First-principles data

| Compound | Symmetry | Case | Functional | Remark | Result |
|---|---|---|---|---|---|
| α-cristobalite SiO2(101) with 4.9 single silanols per nm² | - | O atom (in C9H17N2O3Ti; bonded to 2 O) of the adsorbed product of the step O-Ti(C5H5)(NMe2)2* + O3 → O-Ti(NMe2)2(C5H5O3)* (earlier: TiCp(NMe2)3 binds at O-H and loses NMe2 as HNMe2), coverage 0.61 per nm² | HSE06 ΔSCF on r²SCAN+rVV10 geometries | not checked against measurements; the product may have lower forms; less sure, as electrons probably drifted into a level that the hole pulls down | core-level O 1s binding-energy shift relative to O bonded to 2 O in gaseous O$_{3}$ -6.94 eV |
| beta-gallium sesquioxide | C2/m | (S$_{\mathrm{O}}$ + Vac$_{\mathrm{Ga}}$) complex, Ga site with 4 O neighbours at a mean 1.84 Å and O site with 3 Ga neighbours at a mean 1.91 Å, magnetic moment 0 μ_B at q = -1 and 1 μ_B at q = -2, metastable configuration at q = -1 | DD-r²SCAN | the same atoms are lower as another defect; a lower electronic state was found; one charge is never the lowest (negative U); the host also self-traps holes; such values missed their lab check | vertical optical emission energy, defect to valence band, charge -2 before capture 0.80 eV |
| gaseous Ti(SH)3 | - | name: tris(sulfanyl)titanium | binary-encounter-Bethe (BEB) theory on G0W0 levels//ωB97X-D3(BJ) | not checked against measurements | total electron impact ionisation cross-section at 10 eV 0.0603 Å²; total electron impact ionisation cross-section at 12 eV 1.30 Å²; total electron impact ionisation cross-section at 15 eV 3.95 Å²; total electron impact ionisation cross-section at 20 eV 8.05 Å²; total electron impact ionisation cross-section at 30 eV 13.1 Å²; total electron impact ionisation cross-section at 50 eV 16.3 Å² |
| Si(100)-(2×1) with two Cl atoms per dimer, one at each end | - | surface Cl atom (bonded to Si of the adsorbate; 0.1 Å below the adsorbate-free surface's top heavy atom) beside reacted SiCl2 (turned into Cl3Si (with Cl from the slab, on Si)), adsorbed at an areal density of 0.85/nm² | HSE06 ΔSCF on r²SCAN+rVV10 geometries | its lab check passed, but had no case like this; other products may be lower | Cl 2p3/2 core-level binding energy (CLBE, from the surface's pre-adsorption vacuum level, aligned to one measured peak) 204.87 eV |
| regular As-As bond with added H and OH near the interface of Al2O3 on As-terminated In0.5Ga0.5As(001) | - | in the In$_{0.5}$Ga$_{0.5}$As, 1.2 Å away from interface 1 with Al$_{2}$O$_{3}$, top (001) face, arsenic termination | r2SCAN | one site in one model; a metastable level in HSE06; a lower structure may be missing; the same calculation in HSE06 missed its lab check | -1/-2 trap level above the In$_{0.5}$Ga$_{0.5}$As valence band edge 0.14 eV |
| a-Ga-Zn-O (cation ratio Ga:Zn = 5:1) | - | Ga atom (bonded to 5 O at 1.85 to 2.07 Å) (the lower in coupling of 2 such), defect-free quenched configuration #6 | r²SCAN with semicore states | such values missed their lab check; a learned potential made the glass | ⁷¹Ga NMR quadrupolar coupling parameter C_Q -21.1 MHz |
| F-covered Ta(110) (7.3 F atoms per nm² on the terrace) | - | etch step *TaF3 + *F → TaF4(g) (the Ta is an adatom, and takes F from the terrace), surface area of 1.23 nm² per cell | r²SCAN+rVV10 | - | Ta-F separation at the saddle point (bond formed in the reaction) 2.78 Å; Ta-F separation at the saddle point (bond broken in the reaction) 2.21 Å; minimum possible magnitude of the TS imaginary frequency 33 cm⁻¹ |
| non-polar orthorhombic (Pbcn) Hf0.5Zr0.5O2 with S on 6.25% of the anion sites | - | cell and ions relaxed to zero stress, single Hf$_{16}$Zr$_{16}$O$_{60}$S$_{4}$ SQS cell | r²SCAN+rVV10 | - | cell volume normalized per cation site 37.60 Å³ |
| clean Rh(111) | - | reaction TaCl5 → TaCl4* + Cl* (dissociative adsorption), A = 0.99 nm² per surface cell | RPBE//r²SCAN+rVV10 | r2SCAN+rVV10 missed its lab check on barriers; its electronic state is in doubt; r2SCAN+rVV10's magnetism here may be an artefact | E$_{a}$ (relative to the adsorbed state) 0.02 eV; transition state energy with respect to the isolated reactants -0.63 eV; activation energy of the reverse reaction 0.38 eV |
| second transition state in the aqueous cleavage of the Si-N bond of Si(NHSiH3)(OH)2-NHSiH3 (a cluster model of silicon nitride) by HO2⁻ (keeping its O-O bond) | - | 3 further explicit waters, etchant at 1 mol/L, associative path; at this point: H transfer | ωB97M-V/SMD//B3LYP-D4 | - | WBI of the Si–N bond to the leaving group 0.54; central Si atomic charge (IAO) 1.78 e; net atomic charge of the leaving N from IAO population analysis -1.04 e |
| the second intermediate in the aqueous cleavage of the Si-N bond of Si(NH2)2(OH)-N(SiH3)2 (a cluster model of silicon nitride) by H2F3⁻ | - | 3 further explicit waters, etchant at 1 mol/L, associative path; at this point: adduct | ωB97M-V/SMD//B3LYP-D4 | - | WBI of the Si–N bond to the leaving group 0.69; central Si atomic charge (IAO) 1.83 e; net atomic charge of the leaving N from IAO population analysis -1.34 e; Wiberg bond index of the newly formed Si–F bond 0.58 |
| acetylacetone (enol) adsorbed on AlN(0001), with OH on three in four of the top Al atoms and H2O on the rest | - | molecular adsorption, coverage 1.00 nm⁻² | r²SCAN+rVV10 | not checked against measurements; the slab has an unscreened polarization field; the surface is metastable, as it has a lower form | E$_{ads}$ (negative for stable adsorption) -0.68 eV |